Computed values

| crystal | space group | system | functional | remark | result |
|---|---|---|---|---|---|
| ruthenium dioxide | P4<sub>2</sub>/mnm | (001) surface plane, rutile-type structure, 15.5 Å slab, relaxed in the 1×1 cell, cut between atomic planes 1.55 Å apart, with Ru and O outermost on both sides, for the O atom 1.51 Å below the outermost atom | r²SCAN | - | outward displacement from the bulk site -0.04 Å; lateral displacement from the bulk site 0.00 Å; Bader charge -0.87 e; shortest O-Ru distance 1.897 Å |
| surface-hydroxylated m-ZrO<sub>2</sub>(-111) (4.5 OH_br/nm²) | - | surface O atom (bonded to 3 Zr, and to C of the adsorbate; 1.2 Å below the adsorbate-free surface's top heavy atom) beside intact adsorbed CO2, coverage 0.75 per nm² | HSE06 ΔSCF on r2SCAN+rVV10 geometries | its lab check passed, but had no case like this; a bond of the surface opens | core-level O 1s binding energy (from the vacuum level of the adsorbate-free surface, calibrated to one measured line) 536.83 eV; core-level O 1s binding-energy shift (relative to the substrate's own line) 2.20 eV |
| cluster of 4 Cu atoms on the 2×1-reconstructed Si(100) surface with one H adsorbed on each dimer atom | - | unreacted with the surface | GGA-PBEsol | the same calculation in r2SCAN+rVV10 missed its lab check; an atom lies within the surface; rests on an intact structure that is metastable against reacting with the surface; the flat form isn't level | energy of the heaped or upright form less the flat-lying form 0.08 eV |
| HfO2 | Pca21 | Ta on Hf's site next to Zr on Hf's site, charge -1, spin 1, about C1 symmetry, nucleus: Hf with 7 O at 2.05 to 2.22 Å, 3.46 Å from the atom with the most spin | HSE | the electron may be partly the host's own | net spin on the atom (in its Voronoi cell) 0.011 electrons; net s spin on the atom (in its PAW sphere) 0.001 electrons; net d spin on the atom (in its PAW sphere) 0.010 electrons |
| CH<sub>3</sub>OH* dissociating to CH<sub>3</sub>* + OH* on Mo(110) carrying 2.3 preadsorbed (Cp) per square nanometre | - | 1.75 nm² cell | optB88-vdW//rev-vdW-DF2 | the same calculation in rev-vdW-DF2 missed its lab check on clean surfaces' barriers | activation barrier from the adsorbed reactant 0.93 eV; reverse activation barrier from the separately adsorbed products 2.80 eV |
| post-reaction complex of the gas-phase ligand exchange Cu(acac)2 + BCl<sub>3</sub> → Cu(acac)Cl + BCl<sub>2</sub>OC(CH<sub>3</sub>)(CHC(CH<sub>3</sub>)(O)) | - | doublet; acac: acetylacetonate | PBE0-D3(BJ)//ωB97X-D3(BJ) | not checked against measurements | enthalpy at 298 K relative to the separated reactants -133.1 kJ/mol |
| the gas-phase protolysis GeCl4 + PH3 → GeCl3PH2 + HCl | - | - | CCSD(T)//ωB97X-D3(BJ) | the same calculation in ωB97M-V missed its lab check on activation energies; its basis overbinds saddles with such heavy atoms, so the barrier is probably too low | activation enthalpy at 298 K (from separated reactants, singlet path) 155.3 kJ/mol |
| Al substituting for Si at the coincidence interface of tetragonal WSi2(110) with Ti-terminated TiN(111) | - | one solute atom per 0.71 nm², matched at 4:9 surface cells, rotated by 0.2°, TiN strained by 1.2% and 0.4% | GGA-PBEsol | not checked against measurements; an idealized interface, with no sites tried inside the TiN | segregation energy from a substitutional site in bulk WSi2 (negative if bound) (most stable site) 0.11 eV |